Simulation summary

At the TM level, K2HfRuO6 [Fm-3m] (remark: doubtful) shows a cell volume per atom of 12.7 Å³ per atom.

According to SCAN+rVV10, Ta3W5 [P4/mmm] has a cell volume per atom of 16.2 Å³ per atom.

According to rVV10, BiAs3S6 [Pmc21] has a computed VBM–CBM gap of 0.91 eV.

According to HSE06, RbLiTeO4 [I-4, tetragonal] has a computed smallest direct gap of 4.942 eV.